DFT results

We ran PBEsol on GeSi5N8 (Pm) (remark: doubtful: it includes the strain energy of another functional's geometry) and found that its heat of formation is -0.99 eV/atom. We ran PBE on the molybdenum tin selenide MoSnSe4 (Imma) and found that its heat of formation is -0.34 eV/atom. When Ge2SnSiO8 (Immm) is calculated with PBEsol, the heat of formation is -1.97 eV/atom. When ScBN2 (R3m) is calculated with MACE-MPA-0 (machine-learned potential), the heat of formation is -0.74 eV/atom. When Pb2SnZrS2O4 (I4/m) is calculated with LDA, the heat of formation is -1.72 eV/atom. We ran PET-OMat-S+D3(BJ) (machine-learned potential) on Al4SeS3 (P-6m2) and found that its heat of formation is -0.84 eV/atom. When AlB5As6 (Amm2) is calculated with LDA, the heat of formation is 0.50 eV/atom. When Ga6PAs5 (Cm) is calculated with PBEsol, the heat of formation is -0.33 eV/atom. We ran LDA on MoWSe3Te (P3m1) (remark: doubtful: it includes the strain energy of another functional's geometry) and found that its heat of formation is -0.53 eV/atom. When Hg8S7Se (P3m1) is calculated with PBE (remark: doubtful: it includes the strain energy of another functional's geometry), the heat of formation is -0.12 eV/atom. When the tin zinc oxide SnZnO2 (P4mm) is calculated with LDA (remark: doubtful: it includes the strain energy of another functional's geometry), the heat of formation is -1.33 eV/atom. When Zn2PI (P3m1) is calculated with PBE, the heat of formation is -0.36 eV/atom.